First-principles data

We ran RPA+ on r2SCAN's orbitals on interstitial W (W_i) diffusion in monoclinic HfO2 (q=+2) (remark: The program warned of excitonic_instability at the lowest form or on the highest hop, so an electronic state may not be the lowest; At the highest saddle the closed shell isn't the lowest electronic state; If the spin changes on the way, to 2 unpaired electrons, the barrier in r2SCAN could be as low as 2.65 eV; If the spin changes on the way, to 2 unpaired electrons, the barrier in HSE06 could be as low as 2.78 eV; this method missed its lab check) and found that its diffusion barrier along [1 0 1] is 3.34 eV.
When Sr4Bi2O(101) [I4/mmm, tetragonal] (SrO-terminated, with Sr beneath, from the bulk band edges) is calculated with HSE06, the VBM depth below vacuum is 2.30 eV.
We ran HSE06 on a Br dopant on a S site (Br_S) in Sb2AsS2 [C2/m, monoclinic] (site multiplicity 4, Wyckoff letter i, coordinates 0.2, 0, 0.74) (remark: further charges may be stable) and found that its transition level ε(+1/0) measured from the VBM is 0.64 eV and its transition level ε(+1/0) measured down from the CBM is 0.00 eV.
When Sc on Cu's site in CuScSb2S5 [Cmc21] (in the growth that favours it most) is calculated with r2SCAN+rVV10 with HSE06 band edges, the formation energy in the +1 charge state with the Fermi level at the valence band maximum is 1.48 eV, the formation energy in the 0 charge state with the Fermi level at the valence band maximum is 2.77 eV, the formation energy in the -1 charge state with the Fermi level at the valence band maximum is 4.35 eV, the formation energy in the -2 charge state with the Fermi level at the valence band maximum is 5.64 eV, the formation energy in the -3 charge state with the Fermi level at the valence band maximum is 7.06 eV and the formation energy in the -4 charge state with the Fermi level at the valence band maximum is 8.65 eV.
We ran r2SCAN with HSE06 band edges on a Ca vacancy defect (Vac_Ca) in Sr3CaHf4O12 [Pm, monoclinic] (in the growth environment that most promotes this defect) and found that its midgap formation energy is 0.08 eV.
When an Al dopant on a Be site (Al_Be) in Be2TeSe [I-42d, tetragonal] (in the growth environment that most promotes this defect) is calculated with r2SCAN with HSE06 band edges, the midgap formation energy is 0.60 eV.
When a N dopant on a Se site (N_Se) in Sr2Ge2Se5 [P2_1/c, monoclinic] (Wyckoff position 4e at (0.1, 0.09, 0.94)) is calculated with r2SCAN+rVV10 with HSE06 band edges, the unpaired-spin count for q = +1 is 0.00, the unpaired-spin count for q = 0 is 1 and the unpaired-spin count for q = -1 is 0.00.
When the Ga–Ni antisite pair in Ni2GaO4 [Fd-3m, cubic] (charge: 0) is calculated with r2SCAN+U, the energy required to interchange two atoms on nearby lattice sites is 0.26 eV.
When the Si-vacancy pair (Si_Ge–Vac_Ge) in hexagonal GeO2 is calculated with PBE0 (remark: the host may rearrange around Si_Ge–v_Ge(-2); Si_Ge–v_Ge(-4) may not be converged; Si_Ge–v_Ge can rearrange into a lower defect), the transition level ε(-2/-4) measured from the VBM is 5.09 eV.
When In on Cd's site in Cd4OS3 [Pmn21] (site 2a at 0 0.82 0.45) is calculated with r2SCAN with HSE06 band edges, the transition level ε(+1/0) measured from the VBM is 1.75 eV and the transition level ε(+1/0) measured down from the CBM is 0.02 eV.
When a self-trapped hole polaron in BPS4 [I222, orthorhombic] is calculated with r2SCAN+rVV10 (remark: no self-trapped carrier was found), the polaron binding energy is 0.00 eV.
We ran HSE06 on the Na-O pair (Na_Ca–O_F) in fluorite CaF2 (remark: the host may rearrange around Na_Ca–O_F(0)) and found that its spin magnetic moment in the 0 charge state is 0 μB.
When a Se-on-Zn antisite defect (Se_Zn) in Zn3TeSe2 [Cc, monoclinic] (position 4a, x/a = 0.03, y/b = 0.41, z/c = 0.02) is calculated with HSE06, the transition level ε(-1/-2) measured from the VBM is 1.61 eV and the transition level ε(-1/-2) measured down from the CBM is 0.66 eV.
We ran r2SCAN on NbFeAs(100) [Pnma, orthorhombic] (Nb-terminated, with Fe beneath) and found that its Δz of surface Nb (positive away from the slab center) is -0.62 angstrom.
When an O vacancy defect (Vac_O) in Ba2ScO3F [I4mm, tetragonal] (Wyckoff 4b, (x, y, z) = (0, 0.5, 0.14)) is calculated with r2SCAN with HSE06 band edges (remark: further charges may be stable), the emission linewidth at 300 K for hole capture by the +1 charge state is 0.63 eV.
We ran r2SCAN on Ag2Zn2F7(111) [Fd-3m, cubic] (terminated by 3 F, with AgZn3 beneath and, on the other side, terminated by 3 F, with F beneath) and found that its average surface energy is 0.43 J/m² and its mean direction-averaged surface stress (tensile positive) is 1.7 N/m.
When Y5Co5Ga(011) [Cmcm, orthorhombic] (Y-terminated, with YCo2 beneath) is calculated with r2SCAN, the specific surface energy is 1.23 J/m².
We ran r2SCAN with HSE06 band edges on an O interstitial (O_i) in SrCa5O6 [C2/m, monoclinic] (in the growth environment that most promotes this defect) and found that its midgap formation energy is 1.99 eV.
When Ag2PO3F(001) [C2/c, monoclinic] (terminated by half a plane of Ag, with F beneath, from the bulk band edges) is calculated with HSE06, the electron affinity χ is 4.82 eV.
When NdMgGa(10-10) [P-62m, hexagonal] (Ga-terminated, with Nd beneath) is calculated with r2SCAN, the workfunction is 3.58 eV.
When the (110) surface of Mg2GaSbN4 [Pmn21] (ending in GaN over MgN, from the bulk band edges) is calculated with r2SCAN, the VBM depth below vacuum is 5.37 eV.
We ran HSE06 on an O dopant on a N site (O_N) in YSc5N6 [C2/m, monoclinic] (site multiplicity 4, Wyckoff letter i, coordinates 0.26, 0, 0.74) (remark: further charges may be stable) and found that its transition level ε(+1/0) measured from the VBM is 0.95 eV and its transition level ε(+1/0) measured down from the CBM is 0.00 eV.
When a Mg dopant on a Na site (Mg_Na) in Na2PdO2 [Immm, orthorhombic] is calculated with r2SCAN with HSE06 band edges (remark: further charges may be stable), the emission linewidth at 300 K for hole capture by the 0 charge state is 0.57 eV.
When the (10-11) surface of Nb2GaC MAX phase [P63/mmc] (ending in C over Ga) is calculated with r2SCAN, the workfunction is 4.50 eV.